Calculated properties

At the r²SCAN+rVV10 level, Rb2Ac2PaS6 [C2/m] shows a separation of the two highest valence bands in the VBM spin channel of 2.21 eV and a ΔE to VB top of opposite spin of 2.26 eV. According to r2SCAN, δ1-LiZnPO4 has a bulk modulus divided by modulus of rigidity of 1.87, a speed of longitudinal sound waves of 5.45 km s⁻¹, a v_t of 3.05 km s⁻¹, an average sound speed v_avg of 3.39 km s⁻¹, a T_Debye of 444 K and a lower limit of lattice thermal conductivity of 1.2 W m⁻¹ K⁻¹. At the r2SCAN level, tetragonal Zr2GaSb3 [P-4m2, #115] shows a zirconium 4d density of states at the Fermi energy per eV per zirconium atom of 0.53, a gallium 4s density of states at the Fermi energy per eV per gallium atom of 0.043, a gallium 4p density of states at the Fermi energy per eV per gallium atom of 0.23, an antimony 5s density of states at the Fermi energy per eV per antimony atom of 0.009 and an antimony 5p density of states at the Fermi energy per eV per antimony atom of 0.17. At the r²SCAN+U level, triclinic Ni2HTeO6 [P1, #1] shows a separation of the two highest valence bands in the VBM spin channel of 0.32 eV. At the r2SCAN level, orthorhombic Ca4Cu3Ga [Pmm2, #25] shows a stiffness matrix element C11 of 47.2 GPa, a stiffness matrix element C12 of 29.3 GPa, a stiffness matrix element C13 of 33.5 GPa, a stiffness matrix element C22 of 70.5 GPa, a stiffness matrix element C23 of 30.3 GPa and a stiffness matrix element C33 of 48.3 GPa. According to r²SCAN+rVV10, triclinic C6H14S2Te [P-1, #2] has a d_NN(C–H) of 1.09 Å, a d_NN(C–S) of 1.85 Å and a d_NN(Te–S) of 2.42 Å. At the r2SCAN level, tetragonal SrAg4As2 [P4_2/mnm, #136] shows a stiffness matrix element C11 of 111 GPa, a stiffness matrix element C12 of 54.7 GPa, a stiffness matrix element C13 of 54.6 GPa, a stiffness matrix element C33 of 119 GPa, a stiffness matrix element C44 of 31.9 GPa and a stiffness matrix element C66 of 28.3 GPa. At the r2SCAN level, orthorhombic TaVGe [Pnma, #62] shows an optical absorption per unit volume of a small spherical particle in water between 400 and 700 nm of 12 μm²/μm³ and an optical absorption per unit volume of a small spherical particle in water between 700 and 1350 nm of 4.6 μm²/μm³.